First-principles data

crystal & space group & case & theory & remark & result & measured \\
\hline
Ti$_4$Ga$_2$CN & No. 164 & - & DFT-PBEsol & - & electronic density of states near the Fermi level (within about 0.2 eV) 0.412 states/eV per atom & - \\
CaGa$_4$ & No. 139 & - & DFT-PBE & - & electronic density of states near the Fermi level (within about 0.2 eV) 0.233 states/eV per atom; direction-averaged ω$_p$ 4.769 eV; unscreened plasma energy in the basal plane 5.427 eV; Drude ħω_p (c-axis component) 3.055 eV; ⟨ρλ⟩ (orientational average) 21.49 10⁻¹⁶ Ω m²; basal-plane ρλ 17.20 10⁻¹⁶ Ω m² & - \\
CaFeO2 & P4/mmm & - & DFT-PBE & - & electronic density of states near the Fermi level (within about 0.2 eV) 0.470 states/eV per atom; Fermi velocity averaged over the Fermi surface 3.486 10⁵ m/s; spin polarization P close to the Fermi level -63.24 %; maximum local spin moment 2.826 μB & - \\
HfReS$_3$Se & No. 156 & - & PBE+D3(BJ) & - & electronic density of states near the Fermi level (within about 0.2 eV) 0.475 states/eV per atom & - \\
chromium(III) nitride & No. 194 & keeping the MoN lattice & DFT-PBE & - & electronic density of states near the Fermi level (within about 0.2 eV) 0.915 states/eV per atom; Fermi velocity averaged over the Fermi surface 2.778 10⁵ m/s; spin polarization P close to the Fermi level 22.96 %; maximum local spin moment 0.682 μB & unstrained CrN (NaCl type): ordered moment 2.4 μB (for Cr, low temperature, neutron diffraction) \\
ordered Ge$_{0.5}$Si$_{1.5}$C$_3$ & No. 8 & ε$_{biax}$ = -1.2% in the (010) plane & PBE+D3 & - & electronic density of states near the Fermi level (within about 0.2 eV) 0.078 states/eV per atom & - \\
CuAl2-type Zr$_2$Fe & - & [001], [110] shear strain component = +1.12% & DFT (LDA) & - & electronic density of states near the Fermi level (within about 0.2 eV) 1.007 states/eV per atom; strain energy per atom 0.192 meV per atom; shear stress 0.299 GPa & - \\
Fe$_5$Co$_2$MnNi$_2$ & No. 123 & - & DFT-PBEsol & - & electronic density of states near the Fermi level (within about 0.2 eV) 1.233 states/eV per atom; spin polarization P close to the Fermi level -43.29 %; maximum local spin moment 2.682 μB & - \\
ordered Ga$_{1.5}$Al$_{0.5}$NAs & No. 8 & - & DFT-PBE & - & electronic density of states near the Fermi level (within about 0.2 eV) 0.149 states/eV per atom & - \\
MgPd$_6$Au & No. 123 & ε$_{biax}$ = +3% in the (110) plane & vdW-DF-C09 & - & electronic density of states near the Fermi level (within about 0.2 eV) 0.996 states/eV per atom & - \\
ordered Ba$_{0.5}$Sr$_{0.5}$RuO$_3$ & No. 44 & - & PW91 & - & electronic density of states near the Fermi level (within about 0.2 eV) 0.428 states/eV per atom; spin polarization P close to the Fermi level -23.20 %; maximum local spin moment 1.242 μB & - \\
Mn$_2$NiZn & No. 123 & +1% axial strain in the [100] direction & DFT-PBE & - & electronic density of states near the Fermi level (within about 0.2 eV) 0.716 states/eV per atom; Fermi velocity averaged over the Fermi surface 3.340 10⁵ m/s; spin polarization P close to the Fermi level -44.74 %; maximum local spin moment 3.395 μB; strain energy per atom 0.066 meV per atom; axial stress under uniaxial loading (tensile positive) 0.231 GPa & - \\
TiIr$_2$PtSi$_4$ & No. 6 & ε = -3% along [010], all other strain components zero & SCAN & - & electronic density of states near the Fermi level (within about 0.2 eV) 0.455 states/eV per atom & - \\
nickel monoselenide & No. 131 & +3% axial strain in the [001] direction & DFT (LDA) & doubtful: the average over energy may be far from the value at the Fermi level itself, and can even change the other way & electronic density of states near the Fermi level (within about 0.2 eV) 0.709 states/eV per atom & - \\
SnWTe$_8$ & No. 89 & keeping the TiWTe$_8$ lattice & DFT-PBEsol & - & electronic density of states near the Fermi level (within about 0.2 eV) 0.729 states/eV per atom & - \\
PdTeSe & No. 156 & - & PBE+D3(BJ) & - & electronic density of states near the Fermi level (within about 0.2 eV) 0.441 states/eV per atom; Fermi velocity averaged over the Fermi surface 6.279 10⁵ m/s & - \\